Calculated properties

At the PBEsol level, tetragonal barium titanium telluride Ba₃Ti₂Te₆ [I4/mmm, #139] (remark: without LO-TO splitting) shows a highest optical phonon frequency at Γ of 254 cm^-1.
At the WC level, tetragonal CoAg₂Cu intermetallic [P4/mmm, #123] (remark: doubtful: it includes the strain energy of another functional's geometry) shows a ΔEf of 0.33 eV/atom.
According to EAM (force field), tetragonal Co₂PtNi intermetallic [I4/mmm, #139] has an isotropic shear modulus μ (Hill approximation) of 57.86 GPa, a VRH Young's modulus of 158.0 GPa, a C11 of 232.3 GPa, a C12 of 174.4 GPa, a C13 of 177.4 GPa and a C33 of 241.9 GPa.
According to optPBE-vdW, tetragonal barium zirconium nitride BaZrN₂ [P4/nmm, #129] has a ΔEf of -1.49 eV/atom.
At the r2SCAN level, cubic TaNbCr₄ intermetallic [F-43m, #216] (in the HfNbCr₄ lattice) shows a mean density of states in a window of roughly ±0.2 eV centred on EF of 0.941 states/eV per atom.
According to HSE06, trigonal sodium lithium vanadium sulfide NaLiV₂S₄ [P-3m1, #164] (in the NaLiTa₂S₄ lattice) has a calculated band gap of 0.51 eV.
At the PBEsol level, rhombohedral Na₂SiTeO₆ [R3, #146] (remark: without LO-TO splitting) shows a highest optical phonon frequency at Γ of 716 cm^-1.
At the SevenNet-0 (machine-learned potential) level, tetragonal thallium tin telluride Tl₂SnTe [I-42d, #122] shows a bulk modulus B of 34 GPa.